Simulation summary

compound & case & theory & remark & isotropic hyperfine coupling a$_{iso}$ of gallium-69 [MHz] & principal value of A(⁶⁹Ga) with the smallest magnitude [MHz] & principal ⁶⁹Ga HFCC (middle in magnitude) [MHz] & ⁶⁹Ga hyperfine principal value (largest in magnitude) [MHz] \\
\hline
amorphous 1:1:2 indium-gallium-zinc oxide & Ga atom (neighbours O at 1.82, 1.83 and 1.84 Å; nearest metal Zn at 2.82 Å; 1.81 Å from the defect) with the most spin in its sphere at an O vacancy holding one H (charge 0; as H on metal; the missing O was bonded to 1 Ga and 3 Zn; nearest metals Zn at 1.8 Å, Ga at 1.8 Å, Zn at 2.9 Å, Zn at 3.4 Å and Zn at 3.4 Å) & r2SCAN & not checked against measurements; a learned potential made the glass; this method's Ga and In couplings were 30 to 70% too small in two measured radicals; the isotropic part lacks core polarization; this form is never the stable one in HSE06 & 914 & 855 & 859 & 1028 \\
InGaZnO$_{4}$ with an amorphous structure & Ga atom (neighbours O at 1.86, 1.89, 1.89, 1.98 and 2.18 Å; nearest metal Zn at 2.91 Å; 4.01 Å from the defect) at interstitial H (charge 0; as H on metal; nearest metals Zn at 1.7 Å, Ga at 2.4 Å, In at 2.7 Å, Zn at 2.8 Å and Ga at 2.9 Å) & HSE06 on r²SCAN geometries & a learned potential made the glass; the structure isn't a minimum in HSE06; this method's Ga and In couplings were 30 to 70% too small in two measured radicals; the isotropic part lacks core polarization; this form is never the stable one in HSE06 & -27.0 & -24.2 & -28.2 & -28.6 \\
amorphous 1:2:1 indium-gallium-zinc oxide & Ga atom (neighbours O at 1.80, 1.85 and 1.86 Å; nearest metal Zn at 2.81 Å; 1.59 Å from the defect) with the most spin in its sphere at an O vacancy holding one H (charge 0; as H on metal; the missing O was bonded to 2 Ga and 1 Zn; nearest metals Ga at 1.6 Å, Zn at 2.1 Å, Ga at 2.3 Å, Ga at 3.1 Å and Zn at 3.1 Å) & HSE06 on r²SCAN geometries & not checked against measurements; a learned potential made the glass; this method's Ga and In couplings were 30 to 70% too small in two measured radicals; the isotropic part lacks core polarization; this form is never the stable one in HSE06 & 1492 & 1415 & 1419 & 1640 \\
amorphous 1:3:6 indium-gallium-zinc oxide & Ga atom (neighbours O at 1.81, 1.81, 1.87 and 1.99 Å; nearest metal Zn at 2.87 Å; 5.68 Å from the defect) at an O vacancy holding one H (charge 0; as H on metal; the missing O was bonded to 1 Ga and 3 Zn; nearest metals Ga at 1.8 Å, Zn at 1.9 Å, Zn at 2.2 Å, Zn at 2.7 Å and Zn at 3.3 Å) & r2SCAN & not checked against measurements; a learned potential made the glass; this method's Ga and In couplings were 30 to 70% too small in two measured radicals; the isotropic part lacks core polarization; this form is never the stable one in HSE06 & 81.0 & 58.0 & 62.0 & 123 \\
Ga$_{2}$O$_{3}$ with an amorphous structure & Ga atom (neighbours O at 1.85, 1.88 and 1.93 Å; H at 2.05 Å; nearest metal Ga at 3.09 Å; 1.83 Å from the defect) with the most spin in its sphere at an O vacancy holding one H (charge 0; as H on metal; the missing O was bonded to 3 Ga; nearest metals Ga at 1.8 Å, Ga at 2.2 Å, Ga at 2.2 Å, Ga at 3.0 Å and Ga at 3.2 Å) & LAK on r²SCAN geometries & not checked against measurements; a learned potential made the glass; the isotropic part lacks core polarization; this form is never the stable one in HSE06 & 4256 & 4181 & 4186 & 4401 \\
amorphous In-Ga oxide (In:Ga = 1:5) & Ga atom (neighbours O at 1.83, 1.83, 1.88 and 1.98 Å; nearest metal Ga at 2.81 Å; 2.06 Å from the defect) at an O vacancy (charge +1; the missing O was bonded to 1 In and 2 Ga; nearest metals Ga at 2.1 Å, In at 2.1 Å, Ga at 2.6 Å, Ga at 2.9 Å and Ga at 3.4 Å) & r2SCAN & not checked against measurements; a learned potential made the glass; it may ionize in a larger cell; this method's Ga and In couplings were 30 to 70% too small in two measured radicals; the isotropic part lacks core polarization; this form is never the stable one in HSE06 & 405 & 393 & 395 & 426 \\
amorphous Ga-Zn oxide (Ga:Zn = 1:2) & Ga atom (neighbours O at 1.84, 1.85 and 1.91 Å; nearest metal Ga at 2.96 Å; 1.61 Å from the defect) with the most spin in its sphere at an O vacancy (charge +1; the missing O was bonded to 1 Ga and 3 Zn; nearest metals Ga at 1.6 Å, Zn at 2.3 Å, Zn at 2.4 Å, Zn at 2.5 Å and Ga at 3.5 Å) & LAK on r²SCAN geometries & not checked against measurements; a learned potential made the glass; the isotropic part lacks core polarization; this form is never the stable one in HSE06 & 1891 & 1816 & 1818 & 2039 \\
amorphous In-Ga-Zn oxide (In:Ga:Zn = 1:3:2) & Ga atom (neighbours O at 1.85, 1.86 and 1.87 Å; nearest metal Zn at 2.74 Å; 2.48 Å from the defect) with the most spin in its sphere at an O vacancy holding one H (charge 0; as H on metal; the missing O was bonded to 3 Ga; nearest metals Ga at 1.9 Å, Ga at 1.9 Å, Ga at 2.5 Å, Ga at 3.3 Å and Ga at 3.3 Å) & HSE06 on r²SCAN geometries & not checked against measurements; a learned potential made the glass; this method's Ga and In couplings were 30 to 70% too small in two measured radicals; the isotropic part lacks core polarization; this form is never the stable one in HSE06 & 1789 & 1717 & 1722 & 1927 \\
amorphous In-Ga-Zn oxide (In:Ga:Zn = 1:4:1) & Ga atom (neighbours O at 1.86, 1.89, 1.90 and 1.95 Å; nearest metal Ga at 2.90 Å; 2.39 Å from the defect) at an O vacancy holding one H (charge 0; as H on metal; the missing O was bonded to 1 In and 3 Ga; nearest metals Ga at 1.8 Å, Ga at 2.0 Å, Ga at 2.4 Å, In at 2.5 Å and Ga at 3.3 Å) & r2SCAN & not checked against measurements; a learned potential made the glass; this method's Ga and In couplings were 30 to 70% too small in two measured radicals; the isotropic part lacks core polarization; this form is never the stable one in HSE06 & 322 & 295 & 300 & 372 \\
amorphous 2:1:1 indium-gallium-zinc oxide & Ga atom (neighbours O at 1.84, 1.86, 1.87 and 1.89 Å; nearest metal In at 3.06 Å; 2.47 Å from the defect) at interstitial H (charge 0; as H on metal; nearest metals In at 1.9 Å, Ga at 2.5 Å, In at 3.0 Å, Zn at 3.2 Å and In at 3.3 Å) & r2SCAN & a learned potential made the glass; the structure isn't a minimum in HSE06; this method's Ga and In couplings were 30 to 70% too small in two measured radicals; the isotropic part lacks core polarization; this form is never the stable one in HSE06 & -28.9 & -28.2 & -28.8 & -29.9 \\
amorphous gallium-zinc oxide (5:1 Ga:Zn) & Ga atom (neighbours O at 1.86, 1.92, 1.92, 2.04 and 2.13 Å; nearest metal Zn at 3.02 Å; 4.85 Å from the defect) at an O vacancy (charge +1; the missing O was bonded to 3 Ga; nearest metals Ga at 1.6 Å, Ga at 2.7 Å, Ga at 2.8 Å, Ga at 3.1 Å and Ga at 3.4 Å) & LAK on r²SCAN geometries & not checked against measurements; a learned potential made the glass; the isotropic part lacks core polarization; this form is never the stable one in HSE06 & 60.1 & 57.9 & 58.2 & 64.1 \\
amorphous gallium-zinc oxide (2:1 Ga:Zn) & Ga atom (neighbours O at 1.84, 1.87 and 1.88 Å; nearest metal Zn at 2.80 Å; 2.07 Å from the defect) with the most spin in its sphere at an O vacancy (charge +1; the missing O was bonded to 2 Ga and 1 Zn; nearest metals Zn at 1.9 Å, Ga at 2.1 Å, Ga at 2.3 Å, Ga at 3.5 Å and Zn at 3.8 Å) & LAK on r²SCAN geometries & not checked against measurements; a learned potential made the glass; the isotropic part lacks core polarization; this form is never the stable one in HSE06 & 1524 & 1452 & 1453 & 1666 \\
amorphous indium-gallium oxide (1:1 In:Ga) & Ga atom (neighbours O at 1.83, 1.84, 1.87 and 1.90 Å; H at 1.92 Å; nearest metal Ga at 3.06 Å; 1.92 Å from the defect) at interstitial H (charge 0; as H on metal; nearest metals Ga at 1.9 Å, Ga at 2.5 Å, In at 2.7 Å, Ga at 2.7 Å and In at 2.7 Å) & r2SCAN & a learned potential made the glass; this method's Ga and In couplings were 30 to 70% too small in two measured radicals; the isotropic part lacks core polarization; this form is never the stable one in HSE06 & -189 & -173 & -194 & -200 \\
amorphous indium-gallium oxide (1:2 In:Ga) & Ga atom (neighbours O at 1.78, 1.95 and 1.97 Å; nearest metal Ga at 2.92 Å; 4.09 Å from the defect) with the most spin in its sphere at an O vacancy (charge +1; the missing O was bonded to 1 In and 2 Ga; nearest metals Ga at 1.7 Å, In at 1.9 Å, Ga at 2.3 Å, In at 2.7 Å and Ga at 3.5 Å) & LAK on r²SCAN geometries & not checked against measurements; a learned potential made the glass; the isotropic part lacks core polarization; this form is never the stable one in HSE06 & 2905 & 2832 & 2835 & 3050 \\
amorphous In-Ga-Zn oxide (In:Ga:Zn = 2:1:2) & Ga atom (neighbours O at 1.81, 1.85, 1.90 and 1.93 Å; nearest metal Zn at 3.09 Å; 4.44 Å from the defect) at an O vacancy (charge +1; the missing O was bonded to 2 Ga and 1 Zn; nearest metals Ga at 1.6 Å, Zn at 2.2 Å, Ga at 2.7 Å, Zn at 2.9 Å and Ga at 3.4 Å) & HSE06 on r²SCAN geometries & not checked against measurements; a learned potential made the glass; this method's Ga and In couplings were 30 to 70% too small in two measured radicals; the isotropic part lacks core polarization; this form is never the stable one in HSE06 & 81.0 & 77.4 & 78.1 & 87.5 \\
amorphous gallium-zinc oxide (1:1 Ga:Zn) & Ga atom (neighbours O at 1.81, 1.84, 1.85 and 1.86 Å; nearest metal Ga at 3.05 Å; 4.64 Å from the defect) at an O vacancy (charge +1; the missing O was bonded to 2 Ga and 1 Zn; nearest metals Zn at 1.5 Å, Ga at 1.8 Å, Ga at 3.0 Å, Ga at 3.1 Å and Ga at 3.3 Å) & LAK on r²SCAN geometries & not checked against measurements; a learned potential made the glass; the isotropic part lacks core polarization; this form is never the stable one in HSE06 & 23.1 & 21.6 & 21.9 & 25.7 \\
amorphous 5:1:6 indium-gallium-zinc oxide & Ga atom (neighbours O at 1.80, 1.85, 1.91 and 1.93 Å; nearest metal In at 3.02 Å; 1.91 Å from the defect) at an O vacancy (charge +1; the missing O was bonded to 1 In, 1 Ga and 2 Zn; nearest metals Ga at 1.9 Å, In at 2.0 Å, Zn at 2.0 Å, Zn at 2.8 Å and Zn at 2.9 Å) & LAK on r²SCAN geometries & not checked against measurements; a learned potential made the glass; it may ionize in a larger cell; the isotropic part lacks core polarization; this form is never the stable one in HSE06 & 115 & 98.0 & 100 & 147 \\